rev-vdW-DF2 gives orthorhombic Pd3Ta2Te5 [No. 62] a magnetic moment per atom of 0.00 μB/atom.
r2SCAN+U gives monoclinic WNiO4 [No. 13] a mass per unit volume of 7.91 g/cm³ and an energy relative to competing phases of -62 meV/atom.
r2SCAN meta-GGA predicts that trigonal Ti5CuBiSr3Ba2O18 [No. 143] (remark: the magnetic order is undecided) has a magnetic moment per atom of 0.07 μB/atom.
r2SCAN meta-GGA predicts that an orthorhombic Ta2TlKTe2O12(101) slab [No. 44] (remark: may be polar) has a surface energy of 1.15 J m-2.
r2SCAN meta-GGA predicts that triclinic Na22Ge4S9 [No. 1] has a K0 of 21 GPa.
r2SCAN meta-GGA predicts that a cubic BeIrTi2(110) slab [No. 225] (slab: large) has an energy of chlorine adsorption with the regularized-restored SCAN (r²SCAN) functional of -2.76 eV and a ΔE_OH* (r2SCAN) of -2.54 eV.
r2SCAN meta-GGA predicts that the neutral point defect V(Mn) in orthorhombic MnAc3Si5 [No. 43] (in the manganese-rich limit) has an energy of formation of 0.05 eV.
r2SCAN+rVV10 predicts that the (100) surface of Ba4Ge3Bi [Amm2] has a surface energy of 0.40 J m-2.
r2SCAN+rVV10, against HSE06's band edges gives the point defect Cd(In) in tetragonal In2SrS4 [No. 97] a donor ionisation energy (EC − ED) of 2.32 eV, an acceptor level above the VBM of 0.93 eV, a depth ΔE of the deepest defect level from the closer of Ec and Ev of 0.93 eV, an E_peak of the acceptor emission of 1.87 eV and a classical capture barrier of 1.44 eV.
r2SCAN meta-GGA predicts that an orthorhombic ordered Hf0.5Zr0.5O2(111) slab [No. 50] has a surface energy of 1.29 J m-2.
r2SCAN meta-GGA gives an orthorhombic AlPd4Ni(131) slab [No. 65] a surface energy of 1.59 J m-2.
r2SCAN meta-GGA predicts that orthorhombic Zr3ScMgCN4 [No. 44] has a formation enthalpy of -1.68 eV atom⁻¹.